First-principles data

According to HSE06 on r²SCAN geometries, a Zn atom (neighbours O at 1.99, 1.99 and 2.02 Å; H at 1.73 Å; nearest metal Ga at 3.08 Å; 1.73 Å from the defect) at interstitial H (charge -1; as H on metal; nearest metals Zn at 1.7 Å, Ga at 1.8 Å, Ga at 3.0 Å, Zn at 3.3 Å and Ga at 3.3 Å) in a-InGaZnO$_4$ (cooling rate 3 K/ps) (remark: such values missed their lab check; a learned potential made the glass; usually not the lowest form at this charge; includes a lasting rearrangement of the glass) has a quadrupole coupling C_Q of ⁶⁷Zn of -6.0 MHz and a field-gradient asymmetry η of 0.66.